DFT results

When Ta3NbO10 (Amm2) (+0.5% uniaxial strain along [100]) is calculated with GGA-PBEsol, the CBM effective mass is 0.84 mₑ.
We ran GGA-PBE on In2NSb (P3m1) and found that its electronic DOS in a window of about ±0.2 eV centered on the Fermi energy is 0.383 states/eV per atom and its ⟨vF⟩ is 4.837 10⁵ m/s.
We ran EAM (force field) on CoAg2Cu2 (R3m) (+1% biaxial strain in the (0001) plane) and found that its V/N is 14.4 Å³ per atom.
When La2ScAl3O9 (P-3m1) is calculated with GGA-PBE, the ΔEf is -3.11 eV per atom.